DFT results

At the DFT-LDA level, NaCP (Cc, #9) shows a calculated band gap of 1.2 eV.

According to PET-MAD-S 1.6 (machine-learned potential), Sr3BiBr3 (Pm-3m, #221) has a formation energy of -2.1 eV/atom.